Computed values

We ran r2SCAN+rVV10 on PS3F [Pc] and found that its minimum P–F interatomic distance is 1.57 angstrom, its minimum P–S interatomic distance is 1.90 angstrom and its shortest S–S bond length is 2.06 angstrom.

We ran r2SCAN on ZrSb [P213] and found that its minimum Zr–Sb interatomic distance is 2.96 angstrom.

We ran r2SCAN on hexagonal SrAg3Cd2 [P6/mmm] and found that its minimum Ag–Cd interatomic distance is 2.86 angstrom and its minimum Sr–Cd interatomic distance is 3.38 angstrom.

When monoclinic FeNi6Rh2 [C2/m] is calculated with r2SCAN, the shortest Ni–Ni bond length is 2.47 angstrom, the minimum Fe–Rh interatomic distance is 2.52 angstrom and the minimum Ni–Rh interatomic distance is 2.52 angstrom.